Computed values

| Formula | Symmetry | Theory | Mean atomic volume [Å^3/atom] |
|---|---|---|---|
| As2 Rb6 Te7 | P-1 | r2SCAN+rVV10 | 37.1 |
| NaCo3H6 | C2/m | r2SCAN | 9.2 |